Simulation summary

Crystal, Space group, System, Functional, Result
MoTiN2, No. 164, (0001) in-plane biaxial strain of +0.5%, PET-OMat-S (machine-learned potential), "energy difference ΔE with respect to the unstrained lattice 0.714 meV per atom; average in-plane normal stress (+ tensile, − compressive) 2.321 GPa"
TiHfAl4O10, No. 38, (001) in-plane biaxial strain of +2.4%, GGA-PBEsol, "direction-averaged hole mass m_h (harmonic mean) 1.134 mₑ; energy difference ΔE with respect to the unstrained lattice 13.01 meV per atom; average in-plane normal stress (+ tensile, − compressive) 8.253 GPa"
AlGa3In2P6, No. 156, in the unit cell of In2Ga3AlAs6, SevenNet-l3i5 (machine-learned potential), VRH shear modulus G 38.78 GPa; E_VRH 87.82 GPa; elastic constant C11 93.57 GPa; elastic constant C12 13.73 GPa; elastic constant C13 10.77 GPa; elastic constant C33 100.5 GPa
Pd3Co2Si10, No. 139, (001) in-plane biaxial strain of +0.8%, vdW-DF, mean atomic volume 16 Å³/atom
MnSb, No. 194, relaxed from Pnma, GGA-PBEsol, calculated E_g 0.0 eV
ordered Hf0.75Zr0.25N, No. 221, -, r²SCAN, calculated E_g 0.0 eV
NiPdCo, No. 156, -, GGA-PBE, mean density of states in a window of roughly ±0.2 eV centred on E_F 1.267 states/eV per atom; average v_F 2.915 10⁵ m/s; spin polarization P close to the Fermi level -72.84 %; maximum site-projected spin moment 1.863 μB; orientationally averaged unscreened plasma frequency 6.199 eV; unscreened plasma energy in the basal plane 6.562 eV
SiS2, Pa-3, -, PBE+D3(BJ), energy difference ΔE with respect to the Ibam phase 390.8 meV per atom